Crystal & System & Theory & Remark & Result \\
\hline
W substituting for Ni at the Σ3 (112)[1-10] symmetric tilt grain boundary in CsCl-type NiAl & one solute atom per 0.80 nm² & DFT (r2SCAN) & not checked against measurements & free-surface segregation energy from a substitutional site in bulk NiAl (negative if bound) (solute left where the cleavage finds it) 0.27 eV \\
Ti substituting for Al at the coincidence interface of NiAl(110) with two sheets of graphene & one solute atom in 1.04 nm², cells matched 9:20 at the surfaces, in-plane twist 30°, graphene strains 0.8% and -1.2% & r²SCAN+rVV10 & not checked against measurements; an idealized interface, with no sites tried inside the graphene & free-surface segregation energy from a substitutional site in bulk NiAl (negative if bound) (solute on the NiAl fracture surface) -0.17 eV \\